SrPdGe3 (I4mm), Au substituting for Pd, 1 in 5
functional: r2SCAN meta-GGA
a-axis lattice constant: 4.521 Å
c-axis length: 10.22 Å
mean distance between the dopant and its 5 nearest neighbours: 2.601 Å
atomic volume change ΔΩ/Ω_0: 1.030 %

WRh8 (I4/mmm), (100) surface, 8.1 Å film
functional: DFT (PBEsol)
surface energy: 2.88 J/m^2

triclinic Hg5ZnSeTe5 (No. 1), Te-site Bi (site 4 of 5), 1 in 15
functional: DFT-LDA
remark: doubtful: it includes the strain energy of another functional's geometry
substitutional energy: 1.21 eV

orthorhombic ordered In0.2Ga0.2Al0.6P (No. 44), (100) face, 7.8 Å film
functional: DFT (PBEsol)
ionization potential (IP): 5.50 eV

tetragonal MnPt7Ge2 (No. 139), (100) face, 5.9 Å film
functional: MACE-MPA-0 (machine-learned potential)
surface energy: 1.61 J/m^2

tetragonal MgZn2SSe2 (No. 119)
functional: r2SCAN+SOC
m_h* (harmonic average over directions): 0.401 mₑ

TiIrZn2 (F-43m), (110) surface, 12.9 Å film
functional: HISS+SOC
calculated energy gap: 0.00 eV

rhombohedral RbScTe2 (No. 166), (11-20) face, 6.4 Å film
functional: HSE06 hybrid DFT
calculated energy gap: 1.65 eV

hexagonal Ag2PdSn (No. 187), (11-20) face, 9.0 Å film
functional: HSE06 hybrid DFT
near-Fermi-level density of states (DOS, window half-width ≈ 0.2 eV): 0.335 states/eV per atom

orthorhombic Mg4La2AuAg (No. 38), (110) face, 8.0 Å film
functional: DFT (PBEsol)
surface energy: 1.17 J/m^2

tetragonal ZrFe4Ge2 (No. 136)
functional: DFT (PBEsol)
incompressibility: 199 GPa

orthorhombic CsHg2InSe4 (No. 23)
functional: r2SCAN+D3(BJ)-ATM+SOC
remark: doubtful: it includes the strain energy of another functional's geometry
ΔE_f: -0.70 eV atom⁻¹

Ag2CdO4 (C2/c), Zn substituting for Cd, 1 in 4
functional: DFT (PBEsol)
remark: doubtful: it relaxed to a cell whose proportions differ from the given one's by over 8%
calculated largest gap near E_F: 0.874 eV
calculated energy separation between the highest filled and lowest empty states: 0.874 eV

monoclinic Hf4NO (No. 14), (110) face, 9.3 Å film
functional: HISS
remark: doubtful: it includes the strain energy of another functional's geometry
surface energy: 2.46 J/m^2

triclinic InGa6P7 (No. 1)
functional: r2SCAN meta-GGA
a-axis lattice constant: 5.517 Å
lattice parameter b: 6.750 Å
c-axis length: 8.722 Å

rhombohedral Pt2Cu4Al9 (No. 146), Pt-site Pb (site 2 of 2), 1 in 4
functional: DFT-LDA
remark: doubtful: it includes the strain energy of another functional's geometry
substitutional energy: 5.37 eV

InAl2NAs2 (I-4m2), neutral As interstitial, 30-atom cell, from the pure elements
functional: DFT-LDA
remark: doubtful: it includes the strain energy of another functional's geometry
E_form: -0.44 eV

In2S2Se, Sb substituting for Se in a sheet, 25% Sb
functional: LAK
remark: doubtful: the moment doesn't fit the electron count, so bands are partly filled on this k-mesh
total magnetization of the cell: 0.778 Bohr magnetons
largest atomic spin magnetic moment: 0.188 Bohr magnetons

rhombohedral PtAg2Cu4 (No. 160)
functional: N12
calculated energy gap: 0.00 eV

orthorhombic ordered In0.375Ga0.625P (No. 38), neutral P-site vacancy (site 2 of 5), 32-atom cell
functional: r2SCAN+D4
total magnetization of the cell: 0.934 Bohr magnetons
largest atomic spin magnetic moment: 0.098 Bohr magnetons

rhombohedral ordered Ta0.5Nb0.5C (No. 160), (11-20) face, 7.7 Å film
functional: DFT (PBEsol)
surface energy: 3.69 J/m^2

tetragonal RuRh4Al5 (No. 123), (110) face, 8.4 Å film
functional: HSE06 hybrid DFT
remark: doubtful: it includes the strain energy of another functional's geometry
surface energy: 2.30 J/m^2

rhombohedral CoNi (No. 166), Co-site Cu, 12.5% Cu
functional: r2SCAN meta-GGA
a-axis lattice constant: 2.465 Å
c-axis length: 24.33 Å
mean distance between the dopant and its 12 nearest neighbours: 2.475 Å
atomic volume change ΔΩ/Ω_0: 0.592 %

tetragonal CsRbCaCl4 (No. 107), (100) face, 8.0 Å film
functional: vdW-DF-C09
ionization potential (IP): 5.68 eV